Calculated properties

With DFT-PBE, we obtain for BaCuF4 (R-3) a maximum atomic magnetic moment μ_max of 0.70 Bohr magnetons, a magnetization of 0.11 T and an energy change from FM to the most stable non-FM ordering of 5 meV per magnetic atom.
Calculations on MgFeVO₅ (C2/c) with DFT-r2SCAN yield a maximum atomic magnetic moment μ_max of 3.80 Bohr magnetons, a magnetization of 0.00 T and an energy change from FM to the most stable non-FM ordering of -157 meV per magnetic atom.
Calculations on LiCr₃O₈ (Pnnm) with r2SCAN+U+rVV10 yield a maximum atomic magnetic moment μ_max of 2.34 Bohr magnetons, a magnetization of 0.00 T and an energy change from FM to the most stable non-FM ordering of -12 meV per magnetic atom.
Calculations on ZnFe₂Se₄ (I-4) with DFT-HSE06 yield a maximum atomic magnetic moment μ_max of 3.74 Bohr magnetons and a magnetization of 0.00 T.
With r2SCAN+U, we obtain for MnTaO₃F (P4₁) a maximum atomic magnetic moment μ_max of 4.13 Bohr magnetons, a magnetization of 0.00 T and an energy change from FM to the most stable non-FM ordering of -13 meV per magnetic atom.
With DFT-r2SCAN, we obtain for K₂LiCuF₆ (Fm-3m) a maximum atomic magnetic moment μ_max of 1.22 Bohr magnetons, a magnetization of 0.00 T and an energy change from FM to the most stable non-FM ordering of -6 meV per magnetic atom.
With r2SCAN+U, we obtain for CsTlFe2O4 (R-3) a maximum atomic magnetic moment μ_max of 3.69 Bohr magnetons, a magnetization of 0.00 T and an energy change from FM to the most stable non-FM ordering of -324 meV per magnetic atom.
Calculations on BaCrF₆ (R-3m) with r2SCAN+rVV10 yield a maximum atomic magnetic moment μ_max of 1.60 Bohr magnetons, a magnetization of 0.21 T and an energy change from FM to the most stable non-FM ordering of 1 meV per magnetic atom.